{"compound": "Ta3Se4", "space_group": "P63/m", "method": "HSE", "remark": "doubtful: it includes the strain energy of another functional's geometry", "formation energy from the elements [eV per atom]": -0.88}
{"compound": "Ga6SbAs5", "space_group": "P31m", "method": "r²SCAN", "formation energy from the elements [eV per atom]": -0.40}
{"compound": "NiCu4Ag2Zn", "space_group": "P4/mmm", "method": "GGA-PBEsol", "formation energy from the elements [eV per atom]": 0.05}
{"compound": "Y4N2S2Se", "space_group": "C2/m", "method": "r²SCAN", "formation energy from the elements [eV per atom]": -2.20}
{"compound": "SnSi3CGe3", "space_group": "Pmm2", "method": "GGA-PBEsol", "formation energy from the elements [eV per atom]": 0.24}
{"compound": "ordered Ga0.75Al0.25P0.625Sb0.375", "space_group": "R3m", "method": "r²SCAN+SOC", "remark": "doubtful: it includes the strain energy of another functional's geometry", "formation energy from the elements [eV per atom]": -0.34}
{"compound": "ordered Sn0.125Ge0.625Si0.25", "space_group": "I-4", "method": "OFR2", "formation energy from the elements [eV per atom]": 0.03}
{"compound": "TiMoAlC", "space_group": "P63mc", "method": "PET-OMAD-S (machine-learned potential)", "formation energy from the elements [eV per atom]": -0.57}
{"compound": "Ca5Au4Ge", "space_group": "P4/mmm", "method": "GGA-PBEsol", "formation energy from the elements [eV per atom]": -0.72}
{"compound": "ordered Sr0.2Ca0.8S", "space_group": "C2/m", "method": "WC", "remark": "doubtful: it includes the strain energy of another functional's geometry", "formation energy from the elements [eV per atom]": -2.35}
{"compound": "PdSnSe4", "space_group": "P2/m", "method": "rVV10", "formation energy from the elements [eV per atom]": -0.29}
{"compound": "ordered TiIn0.8Al0.2", "space_group": "P4/mmm", "method": "MS1", "remark": "doubtful: it includes the strain energy of another functional's geometry", "formation energy from the elements [eV per atom]": -0.31}